L21 TiCu2Al, substitutional gold impurity at the aluminum site, substitution level 1/8 by DFT-r2SCAN => a-axis length 5.988 Å, mean dopant–neighbour distance over the 8 closest atoms 2.661 Å, atomic volume change ΔΩ/Ω0 0.394 %
Ag2CuAl9 (P-3) by DFT-r2SCAN => a-axis length 5.575 Å, lattice parameter c 7.105 Å
Zr2NiZn3 (P63/mmc) by DFT-r2SCAN => a-axis length 5.121 Å, lattice parameter c 8.269 Å, D_calc 7.734 g/cc, mean distance to the closest neighbouring atom 2.656 Å, minimum nearest-neighbour distance 2.534 Å
TaMoSi (P-62m), Re substituting for Mo, 1 in 9 by DFT-r2SCAN => a-axis length 6.900 Å, lattice parameter c 3.310 Å, mean dopant–neighbour distance over the 4 closest atoms 2.502 Å, atomic volume change ΔΩ/Ω0 -0.433 %
RhCo (P-3m1) by DFT-r2SCAN => a-axis length 2.623 Å, lattice parameter c 12.61 Å, D_calc 10.73 g/cc, mean distance to the closest neighbouring atom 2.538 Å, minimum nearest-neighbour distance 2.481 Å
ordered Ga0.375Al0.625As (Pmm2), substitutional silicon impurity at the gallium site (site 1 of 2), substitution level 1/6 by DFT-r2SCAN => a-axis length 4.058 Å, b-axis lattice constant 7.990 Å, lattice parameter c 11.24 Å, mean dopant–neighbour distance over the 4 closest atoms 2.399 Å, atomic volume change ΔΩ/Ω0 -0.235 %
CrRh2, slab model of the (001) surface, ≈11-Å-thick layer by DFT-PBEsol => a-axis length 3.714 Å, b-axis lattice constant 3.714 Å, mean distance to the closest neighbouring atom 2.598 Å, vertical distance between the top and bottom atoms 9.412 Å
Hf3Co2Cu3 (P-62m) by DFT-r2SCAN => a-axis length 6.636 Å, lattice parameter c 3.188 Å, D_calc 11.53 g/cc, mean distance to the closest neighbouring atom 2.561 Å, Cu–neighbour distance averaged over the 12 closest atoms 2.837 Å
MgCu2SiS4 (Pmn21), substitutional iridium impurity at the magnesium site, substitution level 1/4 by DFT-HSE06 => a-axis length 7.651 Å, b-axis lattice constant 6.348 Å, lattice parameter c 6.165 Å, mean dopant–neighbour distance over the 4 closest atoms 2.348 Å, atomic volume change ΔΩ/Ω0 -1.361 %
V2CS2 (R-3m), Bi substituting for S, 1 in 14 by r²SCAN+D3(BJ) => a-axis length 3.051 Å, lattice parameter c 25.87 Å, mean dopant–neighbour distance over the 3 closest atoms 2.923 Å, atomic volume change ΔΩ/Ω0 3.158 %
Nb2CSSe (P3m1), N substituting for C, 1 in 7 by r²SCAN+D3(BJ) => a-axis length 3.295 Å, lattice parameter c 8.785 Å, mean dopant–neighbour distance over the 6 closest atoms 2.255 Å, atomic volume change ΔΩ/Ω0 0.022 %
Ag7Cu2 (P-3m1), substitutional lead impurity at the silver site (site 2 of 4), substitution level 1/28 by DFT-r2SCAN => a-axis length 2.879 Å, lattice parameter c 20.54 Å, mean dopant–neighbour distance over the 12 closest atoms 2.918 Å, atomic volume change ΔΩ/Ω0 1.851 %
calcium fluoride (CaF2) (Fm-3m) by DFT-HSE06 => a-axis length 5.468 Å, D_calc 3.173 g/cc, mean distance to the closest neighbouring atom 2.368 Å, minimum nearest-neighbour distance 2.368 Å; vs experiment: a = 5.46 Å (fluorite, 298 K), density 3.2 g/cm³ (fluorite)
ZrPd5As (P4/mmm) by DFT-r2SCAN => a-axis length 4.029 Å, lattice parameter c 7.053 Å
ordered W0.75Mo0.25SSe0.5Te0.5 (P3m1), substitutional chlorine impurity at the sulfur site (site 4 of 4), substitution level 1/16 by r²SCAN+D3(BJ) => a-axis length 3.294 Å, lattice parameter c 25.97 Å, mean dopant–neighbour distance over the 3 closest atoms 2.532 Å, atomic volume change ΔΩ/Ω0 0.450 %
SrTcO3 (C2/m) by DFT-HSE06 => a-axis length 12.60 Å, b-axis lattice constant 5.786 Å, lattice parameter c 4.240 Å, D_calc 5.178 g/cc, mean distance to the closest neighbouring atom 2.001 Å, lattice angle β of the conventional cell 104.3 °